Mg2Cd3S3Se2 (Imm2), +1% uniaxial strain along [001], other dimensions held
functional: r2SCAN
remark: doubtful
m_h* (harmonic average over directions): 0.539 mₑ

Fe₂SrBaO₆ (P4/mmm, #123), sheared by +2.25% between the [001] and [100] axes
functional: HSE06
largest local magnetic moment (spin contribution): 3.736 Bohr magnetons

In₂Pu (Fd3̄m, #227)
functional: r2SCAN
bulk modulus B: 60 GPa

GdInS2 (R-3m)
functional: PBEsol+U+SOC
largest local magnetic moment (spin contribution): 6.831 Bohr magnetons
magnitude of the largest atomic orbital magnetic moment: 0.007 Bohr magnetons